First-principles data

ordered LaNi$_{2}$As$_{1.5}$P$_{0.5}$ (P$\bar{4}$m2, #115) by r²SCAN → mean atoms-in-molecules (AIM) basin volume for La 20.0 Å3, mean atoms-in-molecules (AIM) basin volume for Ni 12.9 Å3, mean atoms-in-molecules (AIM) basin volume for As 19.2 Å3, mean atoms-in-molecules (AIM) basin volume for P 17.2 Å3
Li$_{7}$CuSi$_{2}$ (Pnma, #62) by r²SCAN → g(E$_{F}$) 0.18 per eV per atom
La2CuMnO6 (C2/m) by r²SCAN+U → electron effective mass along c 0.55 mₑ, m$_{e}$*[010] 0.79 mₑ
UNpCl$_{6}$ (R$\bar{3}$, #148) by r²SCAN+U → magnetic moment on the uranium atom 2.72 Bohr magnetons, magnetic moment on the neptunium atom 3.71 Bohr magnetons
Zr$_{4}$O$_{5}$N$_{2}$ (P1, #1) by r²SCAN → energy separation ΔE to the next valence band 0.14 eV
Ba$_{4}$AgAl (P4/mmm, #123) by r²SCAN+rVV10 → g(E$_{F}$) 0.73 per eV per atom
Cs$_{2}$Tl$_{3}$NpO$_{6}$ (C2/m, #12) by r²SCAN → occupation n_6d per Np atom 1.8, occupied Np 6d band centre relative to the VBM -3.65 eV, occupation n_5f per Np atom 3.5, occupied Np 5f band centre relative to the VBM -2.03 eV, occupation n_2p per O atom 4.7, occupied O 2p band centre relative to the VBM -2.11 eV
Ca$_{6}$Au$_{5}$ (Immm, #71) by r²SCAN → D(E$_{F}$) with spin-orbit interaction 0.60 per eV per atom
MgGa$_{4}$ (Imma, #74) by r²SCAN → V$_{zz}$ at the Mg nucleus 0.70 ×10²¹ V/m², quadrupole asymmetry parameter for magnesium 0.55, Mg quadrupolar coupling constant C$_{Q}$ (absolute value) 3.38 MHz, highest nuclear quadrupole resonance frequency of magnesium 0.962 MHz
Y$_{3}$Ru$_{2}$Sn (P4/mmm, #123) by r²SCAN → atomic volume 22 A^3/atom
TiVP2 (P-3m1) by r²SCAN → N_3d(E$_{F}$) of Ti in states/(eV·Ti atom) 0.99, N_3d(E$_{F}$) of V in states/(eV·V atom) 0.88, N_3p(E$_{F}$) of P in states/(eV·P atom) 0.096
rock salt MgTe by r²SCAN+rVV10 → Mg–Te nearest-neighbor distance 2.96 Å